{"compound": "LaHfP2", "space_group": "No. 166", "method": "PET-MAD-S 1.6 (machine-learned potential)", "remark": "without LO-TO splitting", "highest phonon wavenumber at q = 0 (without LO–TO splitting) [cm⁻¹]": 330}
{"compound": "Si2GeSn", "space_group": "Cm", "system": "-1.5% uniaxial strain along [010], other dimensions held", "method": "DFT (PBEsol)", "remark": "without LO-TO splitting", "highest phonon wavenumber at q = 0 (without LO–TO splitting) [cm⁻¹]": 438}
{"compound": "AlGeO3", "space_group": "No. 162", "method": "PET-MAD-S 1.6 (machine-learned potential)", "remark": "without LO-TO splitting", "highest phonon wavenumber at q = 0 (without LO–TO splitting) [cm⁻¹]": 791}
{"compound": "anti-CdI2-type dititanium oxide", "system": "under uniaxial strain of -2% in the [1-100] direction", "method": "GFN1-xTB (tight binding)", "remark": "without LO-TO splitting", "highest phonon wavenumber at q = 0 (without LO–TO splitting) [cm⁻¹]": 345}
{"compound": "NbPdSi", "space_group": "No. 107", "method": "DFT (PBEsol)", "remark": "without LO-TO splitting", "highest phonon wavenumber at q = 0 (without LO–TO splitting) [cm⁻¹]": 343}
{"compound": "CrIr3", "space_group": "No. 221", "system": "biaxially strained by +0.75% in the (110) plane", "method": "DFT (PBEsol)", "remark": "without LO-TO splitting", "highest phonon wavenumber at q = 0 (without LO–TO splitting) [cm⁻¹]": 187}
{"compound": "L12 VIr3", "system": "+3% uniaxial deformation along [001], cell otherwise fixed", "method": "HSE06 hybrid DFT", "remark": "without LO-TO splitting", "highest phonon wavenumber at q = 0 (without LO–TO splitting) [cm⁻¹]": 188}
{"compound": "Fe5Al4Si", "space_group": "No. 123", "system": "biaxially strained by -1.5% in the (110) plane", "method": "DFT (PBEsol)", "remark": "without LO-TO splitting", "highest phonon wavenumber at q = 0 (without LO–TO splitting) [cm⁻¹]": 391}
{"compound": "beta1-trinickel silicide", "method": "HISS", "remark": "without LO-TO splitting", "highest phonon wavenumber at q = 0 (without LO–TO splitting) [cm⁻¹]": 345}
{"compound": "Pd2Cu2Zn", "space_group": "No. 139", "method": "HSE06 hybrid DFT", "remark": "without LO-TO splitting", "highest phonon wavenumber at q = 0 (without LO–TO splitting) [cm⁻¹]": 210}
{"compound": "Zn2Sb", "space_group": "No. 194", "method": "DFT-LDA", "remark": "without LO-TO splitting", "highest phonon wavenumber at q = 0 (without LO–TO splitting) [cm⁻¹]": 173}
{"compound": "Cd2HfSnO6", "space_group": "No. 146", "method": "r2SCAN meta-GGA", "remark": "without LO-TO splitting", "highest phonon wavenumber at q = 0 (without LO–TO splitting) [cm⁻¹]": 748}